Calculated properties

interstitial nitrogen just below the ruthenium (101̄1) surface (weakest-bound N at 4.5 atoms/nm² (3/cell), most stable subsurface site at depth ≤ 2.15 Å, others still adsorbed) was studied in rev-vdW-DF2, where its lowest of three vibrational eigenfrequencies with only the N atom free to move equals 290 cm-1, its second lowest of the three N normal-mode frequencies in a rigid host equals 415 cm-1 and its frequency ν of the stiffest of the three localized N modes with the host held fixed equals 718 cm-1.